Calculations on a neutral selenium vacancy (VSe) (site 3 of 5) in MgZn6Se5Te2 [R3m] (periodic cell with 42 atoms) with HSE06 yield a theoretical largest gap near EF of 1.308 eV and a theoretical energy separation between the highest filled and lowest empty states of 1.308 eV.

Calculations on the (001) face of Ca2ScO3 [Immm] (film thickness 19.7 Å) with r2SCAN yield an E_surf of 0.82 J m-2.

Calculations on a neutral Se-on-Pt antisite (site 2 of 2) in TiPt3Se8 [P-3m1] (36-atom cell) with HSE06+D3(BJ) yield a density of states N(E) averaged over approximately EF ± 0.4 eV of 0.136 states/eV per atom.

Calculations on a neutral platinum vacancy (VPt) (4-fold site) in GdPt2Ge2 [P4/nmm] (30-atom supercell, referenced to the pure elements) with PET-OMat-S (machine-learned potential) yield an E_f of 1.25 eV.

Calculations on the (100) surface of La3Ni [Pnma] (3.5 Å film) with AM05 (remark: doubtful: it includes the strain energy of another functional's geometry) yield an E_surf of 1.28 J m-2.

Calculations on the (10-11) face of AlB2-type chromium diboride [P6/mmm] (film thickness 9.6 Å) with PBEsol yield an average distance from each atom to its closest neighbor of 1.838 angstrom, a z_max − z_min of the slab's atomic positions of 8.254 angstrom and a smallest interatomic separation of 1.647 angstrom.

With revTPSS, we obtain for a neutral Zn vacancy in ZnN2O6 [Pa-3] (36-atom cell, from the pure elements) (remark: doubtful: it includes the strain energy of another functional's geometry) an E_f of 5.42 eV.

With r2SCAN, we obtain for the (001) face of ScAlGe [I4/mmm] (film thickness 13.7 Å) an average distance from each atom to its closest neighbor of 2.766 angstrom, a z_max − z_min of the slab's atomic positions of 11.01 angstrom and a smallest interatomic separation of 2.751 angstrom.